{"compound": "SrBi2Nb2O9", "space_group": "Cmc21", "system": "Ti on Nb's site, in the growth that favours it most", "method": "r²SCAN with HSE06 band edges", "remark": "further charges may be stable", "formation energy with Fermi level in mid gap [eV]": 0.40}